DFT results

HSE06 run on melt-quenched amorphous La20Al20O60 (at.%), aluminum-site tungsten, mean over sites (remark: this method missed its lab check; a learned potential made the glass) finished: vertical charge transition level above the VBM, charge 0 to -1 = 5.26 eV, Ec − E_vert(0→-1) = 0.01 eV, vertical charge transition level above the VBM, charge -1 to 0 = 2.98 eV, Ec − E_vert(-1→0) = 2.28 eV
HSE06 run on melt-quenched amorphous Hf18.18Si18.18N18.18O45.45 (at.%), silicon-site germanium, mean over sites (remark: this method missed its lab check in oxides; a learned potential made the glass; only 3 of 6 sites gave a value) finished: vertical charge transition level above the VBM, charge +1 to 0 = 1.80 eV, Ec − E_vert(+1→0) = 2.49 eV